Computed values

H-free a-SiO_xC_y with 9 at.% C (cell composition Si$_{42}$C$_{10}$O$_{64}$), reaction Si-C + HF → Si-F + H-C of one molecule with one Si-C bond, for a representative 1.89 Å bond between the Si under attack (bound to 2 O, 2 C) and the leaving-group C (bound to 4 Si, at 82°, 112° and 120° to the bond) by PBE0-D3(BJ) on r2SCAN+rVV10 geometries (remark: barely checked against measurements; the glass is a bond-switching model; probably about 0.2 eV too low, to judge by coupled cluster on molecules) -> barrier height ΔE‡ relative to the infinitely separated molecule and glass 2.09 eV, E$_{TS}$ − E(lowest state of the molecule beside the bond) 2.36 eV
OH-covered Cu$_2$O(100) (5.6 bridging OH per nm²), a model for native Cu oxide, reaction Ru(tmm)(CO)3 → Ru(tmm)(CO)2* + CO (Ru(tmm)(CO)3 = tricarbonyl(trimethylenemethane)ruthenium) at a full inhibitor layer of butylphosphonic acid (bound by BuPO3H2 + OH* → PC4H10O3* + H2O; 5.6 per nm²), less one molecule per cell,, cell footprint 1.43 nm² by rev-vdW-DF2//r2SCAN+rVV10 (remark: not checked against measurements; a structure isn't fully relaxed; a surface atom is drawn up, over an unknown barrier; from a constrained structure, not a true saddle; the reference layer relaxed to a lower form) -> TS energy relative to separated reactants 3.59 eV, activation energy from the adsorbed state 4.13 eV, shift of the transition-state energy by the inhibitor, inhibited less uninhibited surface, each at its best site 2.67 eV
clean Ru(0001) surface, reaction Hf(MeCp)2Me(OMe) → Hf(MeCp)2(OMe)* + Me* (Hf(MeCp)2Me(OMe) = methoxo(methyl)bis(methylcyclopentadienyl)hafnium) at a full inhibitor layer of 3-hexyne (bound by hexyne → C6H9* + ½ H2; 3.2 per nm²), cell footprint 1.57 nm² by optB88-vdW//r2SCAN+rVV10 (remark: not checked against measurements; an unconfirmed saddle) -> TS energy relative to separated reactants 1.59 eV, activation energy from the adsorbed state 2.53 eV, shift of the transition-state energy by the inhibitor, inhibited less uninhibited surface, each at its best site 2.90 eV
a-HfO$_2$ (6.7 OH/nm²), reaction [C4H9S]* + Hf(MeCp)2Me(OMe) → Me* + [C4H9S]Hf(MeCp)2(OMe) (Hf(MeCp)2Me(OMe) = methoxo(methyl)bis(methylcyclopentadienyl)hafnium) at a full inhibitor layer of butanethiol (bound by BuSH + OH* → C4H9S* + H2O; 3.3 per nm²), cell footprint 1.19 nm² by HSE06-D3(BJ)//r2SCAN+rVV10 (remark: not checked against measurements; one patch of a glass that a learned potential made) -> TS energy relative to separated reactants 0.54 eV, activation energy from the adsorbed state 1.62 eV, energy change of reaction from isolated reactants to adsorbed products 0.15 eV, net reaction energy with reactants and products at infinite separation 0.72 eV
organosilicate glass (SiCOH) with 25% of its bridges as Si-CH$_2$-Si (Si$_{32}$C$_{16}$O$_{48}$H$_{32}$ model), reaction Si-O + HF → Si-F + H-O of one molecule with one Si-O bond, lowest obtained in a survey of bonds of the same type by PBE0-D3(BJ) on r2SCAN+rVV10 geometries (remark: barely checked against measurements; the glass is a bond-switching model; probably about 0.2 eV too low, to judge by coupled cluster on molecules) -> barrier height ΔE‡ relative to the infinitely separated molecule and glass 0.53 eV
clean W(110) surface, reaction [C8H17O3P]H* + HfCp(NMe2)3 → [C8H17O3P]Hf(C5H5)(NMe2)2* + HNMe2 (HfCp(NMe2)3 = (cyclopentadienyl)tris(dimethylamido)hafnium) at a full inhibitor layer of octylphosphonic acid (bound by OctPO3H2 → PC8H18O3* + ½ H2; 5.4 per nm²), less one molecule per cell,, cell footprint 1.48 nm² by r2SCAN+rVV10 (remark: not checked against measurements; from a constrained structure, not a true saddle; the reference layer relaxed to a lower form) -> TS energy relative to separated reactants 6.81 eV, activation energy from the adsorbed state 7.49 eV
methylated amorphous SiO$_2$ with 2.8 Si-CH$_3$/nm² and 1.4 OH/nm² (model of SiOCH), reaction O-H* + Ru(cymene)(chd) → O-Ru(cymene)(chd·H)* (Ru(cymene)(chd) = (1,3-cyclohexadiene)(p-cymene)ruthenium) at a full inhibitor layer of acetic acid (bound by AcOH + OH* → C2H3O2* + H2O; 0.7 per nm²), cell footprint 1.45 nm² by rev-vdW-DF2//r2SCAN+rVV10 (remark: not checked against measurements; from a constrained structure, not a true saddle; one patch of a glass that a learned potential made; the slab may have a lower form) -> TS energy relative to separated reactants 1.27 eV, activation energy from the adsorbed state 1.96 eV, shift of the transition-state energy by the inhibitor, inhibited less uninhibited surface, each at its best site 1.14 eV
a-Al$_2$O$_3$ (7.2 OH/nm²), reaction [C8H17S]* + MoO2Cl2 → Cl* + [C8H17S]MoO2Cl at a full inhibitor layer of 1-octanethiol (bound by OctSH + OH* → C8H17S* + H2O; 4.5 per nm²), cell footprint 1.11 nm² by r2SCAN+rVV10 (remark: not checked against measurements; one patch of a glass that a learned potential made; the slab has a lower form; the top may be a constrained point on the way into the layer) -> TS energy relative to separated reactants -0.07 eV
a-TiO$_2$ (4.1 OH/nm²), reaction [C5H7O2]* + HfCl4 → Cl* + [C5H7O2]HfCl3* at a full inhibitor layer of acetylacetone (enol) (bound by Hacac + OH* → C5H7O2* + H2O; 2.0 per nm²), less one molecule per cell,, cell footprint 1.46 nm² by HSE06-D3(BJ)//r2SCAN+rVV10 (remark: not checked against measurements; from a constrained structure, not a true saddle; one patch of a glass that a learned potential made) -> TS energy relative to separated reactants -1.36 eV, activation energy from the adsorbed state 0.60 eV
clean Si(111)-2×2 adatom surface, reaction PH3(g) → PH2* + H* (dissociative adsorption; PH2 goes to the Si rest atom and H to the Si adatom) at an adatom and the nearest rest atom (bare Si and bare Si), cell cross-section 1.54 nm² parallel to the surface by r2SCAN+rVV10 (remark: this method missed its lab check on barriers; the path was followed in a higher electronic state) -> transition state energy with respect to the isolated reactants -0.38 eV, backward reaction barrier 1.64 eV
bare Mo(110), reaction Mo(cht)(CO)3 → Mo(cht)(CO)3* (between the inhibitors; Mo(cht)(CO)3 = tricarbonyl(cycloheptatriene)molybdenum) at a full inhibitor layer of ethanol (bound by EtOH → C2H5O* + ½ H2; 5.9 per nm²), less one molecule per cell,, 1.54 nm² cell by r2SCAN+rVV10 (remark: not checked against measurements; the inhibitors move aside, over an unknown barrier; the reference layer relaxed to a lower form; the top may be a constrained point on the way into the layer) -> TS energy relative to separated reactants 0.54 eV, activation energy from the adsorbed state 1.15 eV
clean Cu(111) surface, reaction Ru(EtCp)2 → Ru(EtCp)* + EtCp* (Ru(EtCp)2 = bis(ethylcyclopentadienyl)ruthenium) at a full inhibitor layer of acetic acid (bound by AcOH → C2H3O2* + ½ H2; 6.7 per nm²), less one molecule per cell,, cell footprint 1.48 nm² by rev-vdW-DF2//r2SCAN+rVV10 (remark: not checked against measurements; an unconfirmed saddle; the inhibitors move aside, over an unknown barrier) -> TS energy relative to separated reactants 3.17 eV, activation energy from the adsorbed state 3.76 eV, shift of the transition-state energy by the inhibitor, inhibited less uninhibited surface, each at its best site 3.07 eV
bare C54-TiSi2(001), reaction MoO2Cl2 → MoO2Cl* + Cl* at a full inhibitor layer of pyridine (bound by pyridine → C5H4N* + H*; 3.8 per nm²), less one molecule per cell,, 1.57 nm² cell by r2SCAN+rVV10 (remark: not checked against measurements; from a constrained structure, not a true saddle; the slab has a lower form) -> TS energy relative to separated reactants -4.78 eV
vitreous MgSiO$_3$, reaction Si-O + H2O → Si-OH + H-O of one molecule with one Si-O bond, for one 1.6 Å Si–O bond chosen for a low-energy transition state, attacked Si bonded to 4 O, leaving O bonded to 1 Si and 3 Mg at 116°, 118° and 139° to that bond by r2SCAN+rVV10 (remark: barely checked against measurements; a learned potential made the glass; other bonds change too; probably about 0.2 eV too low, to judge by coupled cluster on molecules; the search is unsure in glasses with a metal; the attacked bond doesn't fully break; counted from a lower form of the glass) -> barrier height ΔE‡ relative to the infinitely separated molecule and glass 0.01 eV
Si$_{0.5}$Ge$_{0.5}$(100)(2×1) at 1 ML Cl coverage (one Cl on each dimer atom), reaction Si2H6 → SiH2(SiH3)* + H* (opening one of the surface's Si-Ge bonds), cell footprint 1.22 nm² by r2SCAN+rVV10 (remark: this method missed its lab check on barriers; a lower path may exist; one random arrangement of the alloy) -> TS energy relative to separated reactants 1.67 eV
organosilicate glass (SiCOH) with CH3/Si = 2/3 (Si$_{27}$C$_{18}$O$_{45}$H$_{54}$ model), reaction Si-CH3 + H2S → Si-SH + CH4 of one molecule with one Si-CH3 bond, scission of a representative 1.85 Å bond, with 3 O and 1 C around the attacked silicon and 3 H and 1 Si around the leaving carbon, whose other bonds lie 108°, 112° and 113° from it by rev-vdW-DF2 on r2SCAN+rVV10 geometries (remark: barely checked against measurements; the glass is a bond-switching model; probably about 0.2 eV too low, to judge by coupled cluster on molecules) -> barrier height ΔE‡ relative to the infinitely separated molecule and glass 2.31 eV, E$_{TS}$ − E(lowest state of the molecule beside the bond) 2.56 eV
a-Si$_3$N$_4$ with an areal density of 4.3 per nm² for NH$_2$ and 4.3 per nm² for NH, reaction N-H* + HfCp(NMe2)3 → N-Hf(C5H5)(NMe2)2* + HNMe2 (HfCp(NMe2)3 = (cyclopentadienyl)tris(dimethylamido)hafnium) at a full inhibitor layer of butylamine (bound by BuNH2 → C4H11N*; 1.7 per nm²), less one molecule per cell,, cell footprint 1.16 nm² by r2SCAN+rVV10 (remark: not checked against measurements; its edge-sharing tetrahedra may be unusually reactive; one patch of a glass that a learned potential made; the slab has a lower form) -> TS energy relative to separated reactants -0.16 eV, activation energy from the adsorbed state 1.01 eV, shift of the transition-state energy by the inhibitor, inhibited less uninhibited surface, each at its best site 0.32 eV, net reaction energy with reactants and products at infinite separation -0.82 eV
amorphous MoO3 with 4.1 OH per nm² (a model of molybdenum's native oxide), reaction O-[C3H9Si]* + Hf(NMe2)4 → O-Hf(NMe2)3* + [C3H9Si]NMe2 (Hf(NMe2)4 = tetrakis(dimethylamido)hafnium) at a full inhibitor layer of (dimethylamino)trimethylsilane (bound by SiMe3(NMe2) + H* → SiC3H9* + C2H7N; 2.7 per nm²), less one molecule per cell,, 1.46 nm² cell by optB88-vdW//r2SCAN+rVV10 (remark: not checked against measurements; from a constrained structure, not a true saddle; its electronic state is in doubt; may be too low, as electrons probably enter the slab's coarsely sampled conduction band; one patch of a glass that a learned potential made) -> TS energy relative to separated reactants 1.23 eV, activation energy from the adsorbed state 2.96 eV
methyl-terminated OSG (SiCOH) with Me/Si = 1.0 (Si$_{22}$C$_{22}$O$_{33}$H$_{66}$ cell), reaction Si-O + HCl → Si-Cl + H-O of one molecule with one Si-O bond, at one 1.64 Å bond picked for a low transition state, with the attacked Si bonded to O at 1.61, O at 1.64, O at 1.64 and C at 1.84 Å, and the leaving O to 2 Si at an angle of 127° to the bond by rev-vdW-DF2 on r2SCAN+rVV10 geometries (remark: barely checked against measurements; the glass is a bond-switching model; probably about 0.2 eV too low, to judge by coupled cluster on molecules) -> barrier height ΔE‡ relative to the infinitely separated molecule and glass 0.86 eV, E$_{TS}$ − E(lowest state of the molecule beside the bond) 1.36 eV
bilayer-stepped 4H-SiC(000-1), otherwise H-saturated, reaction SiCl4(g) → SiCl3* + Cl* (dissociative adsorption) at two neighbouring atoms of a step's edge (bare Si and bare Si), cell cross-section 2.62 nm² parallel to the surface by RPBE//r2SCAN+rVV10 (remark: r2SCAN+rVV10 missed its lab check on barriers; a spin crossing wasn't calculated; a structure isn't fully relaxed; its electronic state is in doubt) -> transition state energy with respect to the isolated reactants 0.76 eV
bare TiN(100), reaction MoCl5 → MoCl5* (between the inhibitors) at a full inhibitor layer of 1-hexyne (bound by BuCCH → C6H9* + ½ H2; 5.6 per nm²), 1.78 nm² cell by r2SCAN+rVV10 (remark: not checked against measurements; the inhibitors move aside, over an unknown barrier; the top may be a constrained point on the way into the layer) -> TS energy relative to separated reactants -0.43 eV
borophosphosilicate glass (Si$_{28}$B$_6$P$_4$O$_{75}$, B:P:Si = 3:2:14), reaction B-O + H2 → B-H + H-O of one molecule with one B-O bond, for one 1.37 Å B–O bond chosen for a low-energy transition state, attacked B bonded to 3 O, leaving O bonded to 1 B and 1 Si with a bond angle of 129° by PBE0-D3(BJ) on r2SCAN+rVV10 geometries (remark: barely checked against measurements; the glass is a bond-switching model; probably about 0.2 eV too low, to judge by coupled cluster on molecules; the highest of 2 saddles) -> barrier height ΔE‡ relative to the infinitely separated molecule and glass 1.69 eV, E$_{TS}$ − E(lowest state of the molecule beside the bond) 1.34 eV
vitreous AlN, reaction Al-N + NH3 → Al-NH2 + H-N of one molecule with one Al-N bond, single 1.86 Å bond chosen for low E$_{TS}$, 4 N around the attacked Al and 4 Al around the leaving N, whose other bonds make 86°, 107° and 162° with this one by r2SCAN+rVV10 (remark: barely checked against measurements; a learned potential made the glass; other bonds change too; probably about 0.2 eV too low, to judge by coupled cluster on molecules; the search is unsure in glasses with a metal; the attacked bond doesn't fully break) -> barrier height ΔE‡ relative to the infinitely separated molecule and glass 0.01 eV
amorphous WO$_3$ with an OH density of 4.1 nm⁻², as a model of native W oxide, reaction O-H* + MoCl5 → O-MoCl4* + HCl at a full inhibitor layer of bis(dimethylamino)dimethylsilane (bound by SiMe2(NMe2)2 + 2 H* → SiC4H13N* + C2H7N; 2.0 per nm²), less one molecule per cell,, cell footprint 1.46 nm² by optB88-vdW//r2SCAN+rVV10 (remark: not checked against measurements; a structure isn't fully relaxed; from a constrained structure, not a true saddle; one patch of a glass that a learned potential made) -> TS energy relative to separated reactants -1.47 eV, activation energy from the adsorbed state 0.42 eV, shift of the transition-state energy by the inhibitor, inhibited less uninhibited surface, each at its best site -1.09 eV